Density: calculated and measured

### Co3(AsO4)2 (P21/c)
| source | value | notes |
|---|---|---|
| expt. | 5.2 g/cm³ | single crystal, X-ray density, X-ray diffraction |
| r²SCAN+U | 5.16 g/cm³ | calculated |

### RuAl2 (Fddd)
| source | value | notes |
|---|---|---|
| expt. | 6.206 g/cm³ | X-ray |
| DFT (PBE) | 6.11 g/cm³ | calculated |
| DFT (PBEsol) | 6.26 g/cm³ | calculated |
| DFT (r2SCAN) | 6.244 g/cm³ | calculated |
| hybrid DFT (HSE06) | 6.298 g/cm³ | calculated |
| r²SCAN+rVV10 | 6.28 g/cm³ | calculated |

### PuBr3 (Cmcm)
| source | value | notes |
|---|---|---|
| expt. | 6.69 g/cm³ | orthorhombic, 293 K |
| expt. | 6.75 g/cm³ | 298 K, X-ray |
| expt. | 6.83 g/cm³ | - |
| rVV10 | 6.691 g/cm³ | calculated |

### Cs2Fe(SO4)2·6H2O (P21/c)
| source | value | notes |
|---|---|---|
| expt. | 2.791 g/cm³ | 293 K |
| expt. | 2.79 g/cm³ | monoclinic, 293 K |
| r²SCAN+U | 2.82 g/cm³ | calculated |